{"formula": "Nb3NiB7", "sg": "Cmcm", "xc": "r²SCAN", "number of electrons in occupied 4d states per Nb atom": 4.1, "DOS-weighted average of E − EF over occupied Nb 4d states [eV]": -4.25, "number of electrons in occupied 3d states per Ni atom": 8.7, "DOS-weighted average of E − EF over occupied Ni 3d states [eV]": -3.39, "number of electrons in occupied 2p states per B atom": 2.5, "DOS-weighted average of E − EF over occupied B 2p states [eV]": -6.00}
{"formula": "triclinic C₁₅H₁₇N₅O₂", "sg": "P-1", "xc": "r²SCAN+rVV10", "number of electrons in occupied 2p states per C atom": 2.7, "mean energy of the filled carbon 2p states measured from the valence band edge [eV]": -4.73, "number of electrons in occupied 1s states per H atom": 0.7, "mean energy of the filled hydrogen 1s states measured from the valence band edge [eV]": -4.90, "number of electrons in occupied 2p states per O atom": 4.4, "mean energy of the filled oxygen 2p states measured from the valence band edge [eV]": -3.77}
{"formula": "monoclinic La₆Sn₂Te₃Se", "sg": "C2/m", "xc": "r²SCAN+rVV10", "number of electrons in occupied 4p states per Se atom": 4.5, "DOS-weighted average of E − EF over occupied Se 4p states [eV]": -4.21}
{"formula": "tetragonal Co₂Pd₉Au", "sg": "P4/mmm", "xc": "r²SCAN", "number of electrons in occupied 3d states per Co atom": 7.5, "DOS-weighted average of E − EF over occupied Co 3d states [eV]": -2.80, "number of electrons in occupied 4d states per Pd atom": 9.3, "DOS-weighted average of E − EF over occupied Pd 4d states [eV]": -2.66, "number of electrons in occupied 5d states per Au atom": 9.7, "DOS-weighted average of E − EF over occupied Au 5d states [eV]": -4.11}
{"formula": "tetragonal GaBF₄", "sg": "I-42m", "xc": "r²SCAN", "number of electrons in occupied 2p states per F atom": 5.5, "mean energy of the filled fluorine 2p states measured from the valence band edge [eV]": -4.13}
{"formula": "C12H11NO3S2", "sg": "P-1", "xc": "r²SCAN+rVV10", "number of electrons in occupied 2p states per C atom": 2.6, "mean energy of the filled carbon 2p states measured from the valence band edge [eV]": -5.59, "number of electrons in occupied 1s states per H atom": 0.6, "mean energy of the filled hydrogen 1s states measured from the valence band edge [eV]": -5.70, "number of electrons in occupied 2p states per O atom": 4.6, "mean energy of the filled oxygen 2p states measured from the valence band edge [eV]": -3.52}
{"formula": "tetragonal C₁₀H₆Br₄Cl₂HgN₂", "sg": "P-4b2", "xc": "r²SCAN+rVV10", "number of electrons in occupied 5d states per Hg atom": 10, "mean energy of the filled mercury 5d states measured from the valence band edge [eV]": -4.88, "number of electrons in occupied 2p states per C atom": 2.7, "mean energy of the filled carbon 2p states measured from the valence band edge [eV]": -5.23, "number of electrons in occupied 2p states per N atom": 3.5, "mean energy of the filled nitrogen 2p states measured from the valence band edge [eV]": -4.45}
{"formula": "trigonal Cs₃PbZn₂F₉", "sg": "P-3m1", "xc": "r²SCAN", "number of electrons in occupied 5p states per Cs atom": 5.9, "mean energy of the filled cesium 5p states measured from the valence band edge [eV]": -5.96, "number of electrons in occupied 6s states per Pb atom": 1.8, "mean energy of the filled lead 6s states measured from the valence band edge [eV]": -5.03, "number of electrons in occupied 6p states per Pb atom": 0.7, "mean energy of the filled lead 6p states measured from the valence band edge [eV]": -4.19}
{"formula": "tetragonal BaIn₄Ge₂", "sg": "P4₂/mnm", "xc": "r²SCAN", "number of electrons in occupied 5p states per Ba atom": 6.0, "DOS-weighted average of E − EF over occupied Ba 5p states [eV]": -14.24, "number of electrons in occupied 5s states per In atom": 1.3, "DOS-weighted average of E − EF over occupied In 5s states [eV]": -4.88, "number of electrons in occupied 5p states per In atom": 1.8, "DOS-weighted average of E − EF over occupied In 5p states [eV]": -3.88}
{"formula": "Ca4GaSn", "sg": "C2/c", "xc": "r²SCAN", "number of electrons in occupied 5p states per Sn atom": 4.4, "DOS-weighted average of E − EF over occupied Sn 5p states [eV]": -1.73}
{"formula": "tetragonal HfPd₉Sn₂", "sg": "P4/mmm", "xc": "r²SCAN", "number of electrons in occupied 5p states per Sn atom": 2.4, "DOS-weighted average of E − EF over occupied Sn 5p states [eV]": -4.41}
{"formula": "TiNbVMo", "sg": "F-43m", "xc": "r²SCAN", "number of electrons in occupied 3d states per Ti atom": 2.8, "DOS-weighted average of E − EF over occupied Ti 3d states [eV]": -1.48, "number of electrons in occupied 4d states per Nb atom": 4.4, "DOS-weighted average of E − EF over occupied Nb 4d states [eV]": -1.96, "number of electrons in occupied 3d states per V atom": 3.8, "DOS-weighted average of E − EF over occupied V 3d states [eV]": -1.46}
{"formula": "Ba4SrNb3O12", "sg": "Im-3m", "xc": "r²SCAN", "number of electrons in occupied 5p states per Ba atom": 5.9, "DOS-weighted average of E − EF over occupied Ba 5p states [eV]": -14.09, "number of electrons in occupied 4d states per Nb atom": 2.7, "DOS-weighted average of E − EF over occupied Nb 4d states [eV]": -6.23, "number of electrons in occupied 2p states per O atom": 5.0, "DOS-weighted average of E − EF over occupied O 2p states [eV]": -5.05}
{"formula": "tetragonal Na₅Co₂S₅", "sg": "I4mm", "xc": "r²SCAN", "number of electrons in occupied 3d states per Co atom": 7.4, "DOS-weighted average of E − EF over occupied Co 3d states [eV]": -2.71, "number of electrons in occupied 3p states per S atom": 5.1, "DOS-weighted average of E − EF over occupied S 3p states [eV]": -2.38}
{"formula": "tetragonal La₂PtAu₃Zn₄", "sg": "P-4m2", "xc": "r²SCAN", "number of electrons in occupied 5d states per La atom": 2.3, "DOS-weighted average of E − EF over occupied La 5d states [eV]": -2.57, "number of electrons in occupied 4f states per La atom": 0.2, "DOS-weighted average of E − EF over occupied La 4f states [eV]": -1.96, "number of electrons in occupied 5d states per Pt atom": 9.2, "DOS-weighted average of E − EF over occupied Pt 5d states [eV]": -3.11}
{"formula": "monoclinic C₁₂H₁₄BiBr₅N₂", "sg": "P2₁", "xc": "r²SCAN+rVV10", "number of electrons in occupied 6p states per Bi atom": 1.7, "mean energy of the filled bismuth 6p states measured from the valence band edge [eV]": -2.97, "number of electrons in occupied 2p states per C atom": 2.8, "mean energy of the filled carbon 2p states measured from the valence band edge [eV]": -5.59, "number of electrons in occupied 4p states per Br atom": 5.5, "mean energy of the filled bromine 4p states measured from the valence band edge [eV]": -1.17}
{"formula": "Cu2ZnSbS4", "sg": "I-42m", "xc": "r²SCAN", "number of electrons in occupied 3d states per Cu atom": 9.7, "DOS-weighted average of E − EF over occupied Cu 3d states [eV]": -2.26, "number of electrons in occupied 3d states per Zn atom": 10, "DOS-weighted average of E − EF over occupied Zn 3d states [eV]": -7.48, "number of electrons in occupied 5s states per Sb atom": 1.8, "DOS-weighted average of E − EF over occupied Sb 5s states [eV]": -9.56}
{"formula": "orthorhombic Cs₂OsBr₂F₄", "sg": "Fmmm", "xc": "r²SCAN+rVV10", "number of electrons in occupied 5p states per Cs atom": 6.0, "mean energy of the filled cesium 5p states measured from the valence band edge [eV]": -8.06, "number of electrons in occupied 5d states per Os atom": 5.7, "mean energy of the filled osmium 5d states measured from the valence band edge [eV]": -3.71, "number of electrons in occupied 4p states per Br atom": 5.4, "mean energy of the filled bromine 4p states measured from the valence band edge [eV]": -2.96}
{"formula": "La2AgCuO2Se2", "sg": "P-4m2", "xc": "r²SCAN", "number of electrons in occupied 3d states per Cu atom": 9.8, "mean energy of the filled copper 3d states measured from the valence band edge [eV]": -1.57, "number of electrons in occupied 2p states per O atom": 4.7, "mean energy of the filled oxygen 2p states measured from the valence band edge [eV]": -3.36, "number of electrons in occupied 4p states per Se atom": 4.8, "mean energy of the filled selenium 4p states measured from the valence band edge [eV]": -2.98}
{"formula": "tetragonal NbIn", "sg": "I4/mmm", "xc": "r²SCAN", "number of electrons in occupied 4d states per Nb atom": 4.3, "DOS-weighted average of E − EF over occupied Nb 4d states [eV]": -1.97, "number of electrons in occupied 5s states per In atom": 1.1, "DOS-weighted average of E − EF over occupied In 5s states [eV]": -5.78, "number of electrons in occupied 5p states per In atom": 2.0, "DOS-weighted average of E − EF over occupied In 5p states [eV]": -2.99}
{"formula": "tetragonal K₂Cu₂TiS₄", "sg": "P4₂/mcm", "xc": "r²SCAN", "number of electrons in occupied 3p states per K atom": 6.0, "mean energy of the filled potassium 3p states measured from the valence band edge [eV]": -14.08, "number of electrons in occupied 3d states per Cu atom": 9.7, "mean energy of the filled copper 3d states measured from the valence band edge [eV]": -1.91, "number of electrons in occupied 3d states per Ti atom": 2.9, "mean energy of the filled titanium 3d states measured from the valence band edge [eV]": -2.70}
{"formula": "CaIn6Sn2", "sg": "P-3m1", "xc": "r²SCAN", "number of electrons in occupied 5p states per Sn atom": 2.7, "DOS-weighted average of E − EF over occupied Sn 5p states [eV]": -2.81}
{"formula": "AlCrTaO6", "sg": "P42nm", "xc": "r²SCAN+U", "number of electrons in occupied 3p states per Al atom": 0.6, "mean energy of the filled aluminum 3p states measured from the valence band edge [eV]": -4.69, "number of electrons in occupied 3d states per Cr atom": 3.9, "mean energy of the filled chromium 3d states measured from the valence band edge [eV]": -3.19, "number of electrons in occupied 5d states per Ta atom": 2.3, "mean energy of the filled tantalum 5d states measured from the valence band edge [eV]": -4.51}
{"formula": "orthorhombic La₂YAuTe₅", "sg": "Cmc2₁", "xc": "r²SCAN+rVV10", "number of electrons in occupied 5d states per La atom": 1.9, "number of electrons in occupied 4f states per La atom": 0.2, "mean energy of the filled lanthanum 4f states measured from the valence band edge [eV]": -2.08, "number of electrons in occupied 4d states per Y atom": 2.0, "number of electrons in occupied 5d states per Au atom": 9.7, "mean energy of the filled gold 5d states measured from the valence band edge [eV]": -4.58}
{"formula": "SrScO(AsO4)", "sg": "C2/c", "xc": "r²SCAN", "number of electrons in occupied 3d states per Sc atom": 1.2, "mean energy of the filled scandium 3d states measured from the valence band edge [eV]": -2.39, "number of electrons in occupied 4s states per As atom": 0.5, "mean energy of the filled arsenic 4s states measured from the valence band edge [eV]": -8.95, "number of electrons in occupied 4p states per As atom": 1.2, "mean energy of the filled arsenic 4p states measured from the valence band edge [eV]": -5.44}
{"formula": "orthorhombic Sc₂Zr₅Al", "sg": "Amm2", "xc": "r²SCAN", "number of electrons in occupied 3d states per Sc atom": 1.8, "DOS-weighted average of E − EF over occupied Sc 3d states [eV]": -1.10, "number of electrons in occupied 4d states per Zr atom": 3.1, "DOS-weighted average of E − EF over occupied Zr 4d states [eV]": -1.21, "number of electrons in occupied 3p states per Al atom": 2.5, "DOS-weighted average of E − EF over occupied Al 3p states [eV]": -2.01}
{"formula": "La2Ni4Ga3Ge", "sg": "P-4m2", "xc": "r²SCAN", "number of electrons in occupied 4s states per Ga atom": 1.2, "DOS-weighted average of E − EF over occupied Ga 4s states [eV]": -6.63, "number of electrons in occupied 4p states per Ga atom": 2.3, "DOS-weighted average of E − EF over occupied Ga 4p states [eV]": -2.74, "number of electrons in occupied 4s states per Ge atom": 1.4, "DOS-weighted average of E − EF over occupied Ge 4s states [eV]": -8.75}
{"formula": "hexagonal Zr₆AlSn", "sg": "P-6m2", "xc": "r²SCAN", "number of electrons in occupied 4d states per Zr atom": 3.1, "DOS-weighted average of E − EF over occupied Zr 4d states [eV]": -1.58, "number of electrons in occupied 3p states per Al atom": 2.4, "DOS-weighted average of E − EF over occupied Al 3p states [eV]": -2.31, "number of electrons in occupied 5s states per Sn atom": 1.3, "DOS-weighted average of E − EF over occupied Sn 5s states [eV]": -8.31}
{"formula": "monoclinic Hf₂Zr₂Ni₂In₅", "sg": "P2/m", "xc": "r²SCAN", "number of electrons in occupied 5s states per In atom": 1.1, "DOS-weighted average of E − EF over occupied In 5s states [eV]": -6.08, "number of electrons in occupied 5p states per In atom": 2.2, "DOS-weighted average of E − EF over occupied In 5p states [eV]": -3.05}
{"formula": "orthorhombic K₃InP₂", "sg": "Ibam", "xc": "r²SCAN+rVV10", "number of electrons in occupied 3p states per K atom": 6.0, "mean energy of the filled potassium 3p states measured from the valence band edge [eV]": -14.45, "number of electrons in occupied 5s states per In atom": 1.0, "mean energy of the filled indium 5s states measured from the valence band edge [eV]": -5.40, "number of electrons in occupied 5p states per In atom": 1.9, "number of electrons in occupied 3p states per P atom": 4.4}
{"formula": "monoclinic Ta₂VMo₆", "sg": "C2/m", "xc": "r²SCAN", "number of electrons in occupied 5d states per Ta atom": 3.9, "DOS-weighted average of E − EF over occupied Ta 5d states [eV]": -2.36, "number of electrons in occupied 3d states per V atom": 3.8, "DOS-weighted average of E − EF over occupied V 3d states [eV]": -1.61, "number of electrons in occupied 4d states per Mo atom": 5.2, "DOS-weighted average of E − EF over occupied Mo 4d states [eV]": -2.52}
{"formula": "trigonal KTl₃Mn₂Cl₉", "sg": "P-3m1", "xc": "r²SCAN+U+rVV10", "number of electrons in occupied 3p states per K atom": 6.0, "DOS-weighted average of E − EF over occupied K 3p states [eV]": -12.33, "number of electrons in occupied 6s states per Tl atom": 2.0, "DOS-weighted average of E − EF over occupied Tl 6s states [eV]": -3.71, "number of electrons in occupied 6p states per Tl atom": 0.7, "number of electrons in occupied 3d states per Mn atom": 5.1}